MACE-MPA-0 (machine-learned potential) run on Nb3W5 (#229) finished: enthalpy of mixing ΔH_mix with respect to pure Im-3m niobium and Im-3m tungsten = -50.99 meV per atom, Poisson's ratio (Hill) = 0.339, speed of sound (longitudinal, polycrystalline) = 5.497 km/s, v_t (polycrystal) = 2.714 km/s, Debye temperature Θ_D from the average sound velocity = 354.4 K
GGA-PBE run on NbW3 (#225) finished: enthalpy of mixing ΔH_mix with respect to pure Im-3m niobium and Im-3m tungsten = -70.45 meV per atom, Poisson's ratio (Hill) = 0.309, speed of sound (longitudinal, polycrystalline) = 5.151 km/s, v_t (polycrystal) = 2.710 km/s, Debye temperature Θ_D from the average sound velocity = 354.2 K